Calculated properties

Calculations on N_O–Zn_Ga in ZnGaInO₄ (P2/m) (cation-ordered structure, O site coordinated by 2 Ga + 2 Zn, average distance 1.99 Å, total magnetic moment 2 μB for q = 0 and 1 μB for q = -1, metastable configuration for q = -1) with DD-r²SCAN (remark: one charge is never the lowest (negative U); the pair isn't bound at some charges; such barriers missed their lab check, and real ones can be far lower) yield a classical electron capture barrier at charge 0 from the configuration coordinate diagram of 0.35 eV, an E_b (Marcus), electron capture, q = 0 of 0.49 eV and an E_b (Marcus), hole capture, q = -1 of 0.25 eV.

Calculations on O_N–Hᵢ in AlN (net magnetization 1 μB (q = +1), 0 μB (q = 0)) with HISS (remark: one charge is never the lowest (negative U); such barriers missed their lab check, and real ones can be far lower) yield a classical electron capture barrier at charge +1 from the configuration coordinate diagram of 1.29 eV, an E_b (Marcus), electron capture, q = +1 of 1.58 eV, a classical hole-capture energy barrier from the crossing of the configuration-coordinate curves, initial charge 0 of 0.06 eV and an E_b (Marcus), hole capture, q = 0 of 0.01 eV.